First-principles data

At the LDA level, Co4Ni3Ga [I4/mmm] shows a DOS near EF (about ±0.2 eV) of 1.190 states/eV per atom, a spin polarization near EF of -65.03 % and a maximum spin magnetic moment on a single atom of 1.407 μ_B.

At the HISS level, UV2 [Fd-3m] (uniaxial strain ε = +3% along [001]) shows a DOS near EF (about ±0.2 eV) of 1.208 states/eV per atom, a strain-induced change in total energy of 8.010 meV/atom and a uniaxial stress (tension positive) of 5.233 GPa.

According to PBEsol, BaPtGe2 [R-3m] (on the lattice of BaNiGe2) has a DOS near EF (about ±0.2 eV) of 0.416 states/eV per atom and an average electron speed at the Fermi level of 6.257 10⁵ m/s.

At the HSE06 level, TiMnSe4 [C2/m] shows a DOS near EF (about ±0.2 eV) of 0.206 states/eV per atom, a spin polarization near EF of 75.15 % and a maximum spin magnetic moment on a single atom of 3.709 μ_B.

At the HSE06 level, PbWS2Se2 [P-3m1] shows a DOS near EF (about ±0.2 eV) of 0.266 states/eV per atom.

According to r2SCAN, ScCuPb [P-62m] ((10-10) in-plane biaxial strain of +1.6%) has a DOS near EF (about ±0.2 eV) of 0.191 states/eV per atom, a strain-induced change in total energy of 4.415 meV/atom and an average in-plane stress (tensile positive) of 2.337 GPa.

At the PBEsol level, CsCl-type PdIn shows a DOS near EF (about ±0.2 eV) of 0.342 states/eV per atom and an average electron speed at the Fermi level of 10.14 10⁵ m/s.

At the SOGGA level, IrNi5CuAg [Immm] shows a DOS near EF (about ±0.2 eV) of 1.506 states/eV per atom, a spin polarization near EF of -28.50 % and a maximum spin magnetic moment on a single atom of 0.244 μ_B.

According to LDA, Ca2HfZr3Ir4 [C222] has a DOS near EF (about ±0.2 eV) of 0.710 states/eV per atom.

At the r2SCAN level, Ru4CoNi3 [Imm2] (5 GPa) shows a DOS near EF (about ±0.2 eV) of 1.016 states/eV per atom, a spin polarization near EF of 7.25 % and a maximum spin magnetic moment on a single atom of 1.728 μ_B.

At the PBEsol level, Au (gold) [P6/mmm] shows a DOS near EF (about ±0.2 eV) of 0.268 states/eV per atom and an average electron speed at the Fermi level of 14.42 10⁵ m/s.

At the r2SCAN level, Nb4Mo3Ni2 [P-3m1] (uniaxial ε_[1-100] = -2.25%, ε⊥ = 0) shows a DOS near EF (about ±0.2 eV) of 1.002 states/eV per atom, a strain-induced change in total energy of 7.863 meV/atom and a uniaxial stress (tension positive) of -7.517 GPa.

According to TM, Ta7Mo [I4/mmm] ((001) in-plane biaxial strain of +1%) has a DOS near EF (about ±0.2 eV) of 1.185 states/eV per atom and an average in-plane stress (tensile positive) of 2.352 GPa.

According to rVV10, In3Te4 [R-3m] (uniaxial strain ε = -1.5% along [0001]) has a DOS near EF (about ±0.2 eV) of 0.281 states/eV per atom, a strain-induced change in total energy of 0.708 meV/atom and a uniaxial stress (tension positive) of -0.462 GPa.

At the LDA level, CoSn2 (cobalt distannide) [I4/mcm] (uniaxial strain ε = +2% along [100]) shows a DOS near EF (about ±0.2 eV) of 0.534 states/eV per atom.

According to r²SCAN+rVV10, CoPtPd2Si4 [Pm] has a DOS near EF (about ±0.2 eV) of 0.265 states/eV per atom.

At the r2SCAN level, La2OsRu2Ni [C2/m] shows a DOS near EF (about ±0.2 eV) of 0.621 states/eV per atom.

According to MS1, UFe2P2 [P4/nmm] ((001) in-plane biaxial strain of +1.5%) has a DOS near EF (about ±0.2 eV) of 0.859 states/eV per atom, a spin polarization near EF of 49.74 % and a maximum spin magnetic moment on a single atom of 0.341 μ_B.

At the SCAN level, W2CoNi2Si4 [P3m1] shows a DOS near EF (about ±0.2 eV) of 0.286 states/eV per atom.

According to PBEsol, Nb4PbC2 [R-3m] (on the lattice of Nb4GaC2) has a DOS near EF (about ±0.2 eV) of 0.594 states/eV per atom.

At the optB88-vdW level, PbSn2ZnTe4 [P4mm] (4 GPa) shows a DOS near EF (about ±0.2 eV) of 0.198 states/eV per atom.

At the PBEsol level, CoIr3 [Pm-3m] ((001) in-plane biaxial strain of +1.2%) shows a DOS near EF (about ±0.2 eV) of 1.446 states/eV per atom, an average electron speed at the Fermi level of 3.942 10⁵ m/s, a strain-induced change in total energy of 6.941 meV/atom and an average in-plane stress (tensile positive) of 6.923 GPa.

According to optPBE-vdW, Sc4O [Cmce] (+3.6% shear strain between [001] and [010]) has a DOS near EF (about ±0.2 eV) of 1.668 states/eV per atom.

At the mBEEF level, ordered CGe0.5Si0.5 [R3m] shows a DOS near EF (about ±0.2 eV) of 0.219 states/eV per atom.